Crystal, Symmetry, System, Theory, V/N [A^3/atom]
BaZnGa3, I-4m2, -, r2SCAN+rVV10, 21.7
RbMgH2F, P4/mmm, +1.5% uniaxial strain along [110], r2SCAN+D4+SOC, 13.7
FeNi4, I4/m, -, DFT-PBEsol, 10.5
Mo3CuAl2, P2/m, -, EAM (force field), 16.4